According to vdW-DF3-opt2, a neutral As-on-P antisite (next to 3 Al and 1 In) in In4Al4P3As5 [Cm] (32-atom cell, from the pure elements) (remark: doubtful: it includes the strain energy of another functional's geometry) has an E_form of 0.2 eV.
According to HSE03, Hf5Te4 [I4/m] has a D(E) averaged from about 0.2 eV below to about 0.2 eV above E_F of 0.520 states/eV per atom.
At the DFT-r2SCAN level, a substitutional Se impurity at the O site (3-fold site) in K2Li2RhO4 [C2/m] (1 of 16 replaced) shows an a-axis length of 11.75 Å, a lattice parameter b of 3.314 Å, a c-axis length of 6.136 Å, a mean distance between the dopant and its 3 nearest neighbours of 2.366 Å and a change in cell volume per atom of 5.940 %.
At the HSEsol level, the (10-10) face of TiRhP [P-62m] (16.2 Å thick) shows a work function of 3.8 eV.
At the vdW-DF3-opt1 level, the (100) face of K2HgGeSe4 [I-42m] (4.0 Å thick) (remark: doubtful: it includes the strain energy of another functional's geometry) shows a surface energy of 0.3 J/m².
At the DFT-HSE06 level, a substitutional Se impurity at the As site (site 1 of 2) in ordered AlP0.4As0.6 [C2] (with 16.7% selenium) (remark: doubtful: differences from other cells or methods may come from unequal k-meshes, smearings or other settings) shows a theoretical maximum gap around the Fermi energy of 2.060 eV.
According to DFT-PBEsol, PaCl4 [I4_1/amd] has a maximum local spin moment of 0.879 μ_B.
In experiments on undoped Mg2SiO4 (forsterite, Pnma), the band gap is 8.4 eV (single crystal). According to DD-r2SCANH, a substitutional Cd impurity at the Si site in ringwoodite (Mg2SiO4) (with 25% cadmium) (remark: doubtful: the cells may differ in a second way, such as a distortion that only some of them made, so their differences needn't come from the stated change) has a theoretical maximum gap around the Fermi energy of 3.532 eV and a theoretical HOMO-LUMO energy gap ΔE_HL of 3.532 eV.
At the DFT (LDA) level, a neutral Cl vacancy in Fr2AgInCl6 [Fm-3m] (40-atom supercell, elemental reference states) (remark: doubtful: it includes the strain energy of another functional's geometry) shows an E_form of 2.6 eV.
According to PET-OMAD-S (machine-learned potential), a neutral Ga-on-Mg antisite in MgPd2Ga [Fm-3m] (32-atom supercell, elemental reference states) has an E_form of 0.3 eV.
At the WC level, the (100) surface of SrNiGe2 [Cmmm] (10.3 Å film) shows a work function of 3.3 eV.
According to DFT (LDA), a 2D sheet of CrSiTe3 [R-3] (2 monolayers) has a maximum local spin moment of 2.850 μ_B.
According to optB88-vdW, the (11-20) surface of Hf2TiSiC4 [P3m1] (6.8 Å film) (remark: doubtful: it includes the strain energy of another functional's geometry) has a surface energy of 1.9 J/m².
At the DFT-PBEsol level, BeZnSi2As4 [I-4] (remark: doubtful) shows a relative permittivity ε_r (electronic contribution, averaged over directions) of 11.97 and a polarization-averaged long-wavelength refractive index of 3.461.
According to DFT-HSE06, Ag7Cu3 [Amm2] has a theoretical band gap of 0.0 eV.
According to DFT-HSE06, Fe substituting for Pt in CaPtIn5 [P4/mmm] (1 in 4) has a substitution energy E_sub of 2.4 eV.
According to DFT-r2SCAN, a (010) film of MgCdZn3Te5 (about 9 Å thick (on the ordered crystal's own axes), with S for the outermost Te) has an ionisation energy of 5.7 eV.
At the DFT-PBEsol level, a substitutional B impurity at the O site in cubic BaFeO3 [Pm-3m] (1 of 24 replaced) shows a D(E) averaged from about 0.4 eV below to about 0.4 eV above E_F of 0.356 states/eV per atom, a degree of spin polarisation around E_F of -35.78 %, a net magnetic moment of the simulation cell (spin only) of 28.89 μ_B and a maximum local spin moment of 3.332 μ_B.
At the HSE12 level, the (110) surface of HgGeSe [Pmn21] (6.6 Å film) shows an EA of 3.9 eV.
At the vdW-DF level, Ba3Al2SnO9 [P-3m1] shows a theoretical band gap of 0.0 eV.
According to DFT-HSE06, ordered Al0.25Ga0.75O [C2] has a theoretical band gap of 3.4 eV.
According to DFT (LDA), a substitutional Ge impurity at the P site (site 2 of 2) in CsSiP2O7F [P2_1] (1 of 8 replaced) (remark: doubtful: it includes the strain energy of another functional's geometry) has a substitution energy E_sub of 5.2 eV.
According to PET-OMat-S (machine-learned potential), a substitutional Cr impurity at the Ti site (7-fold site) in Ti5Se4 [I4/m] (1 of 15 replaced) has a substitution energy E_sub of 1.6 eV.
At the SCAN level, the (010) face of Ga2AlP3 [Cc] (17.3 Å thick) shows an EA of 4.3 eV.